Simulation summary

According to one-shot HSE06 on r²SCAN+rVV10 orbitals and geometries, an m-HfO₂ (011) slab in vacuum (P21/c, 8 cation layers) (+3% in-plane biaxial strain, unpassivated) (remark: not checked against measurements; the k-mesh can miss a band edge) has a bulk-referenced electron affinity (average of the two surfaces) of 1.27 eV.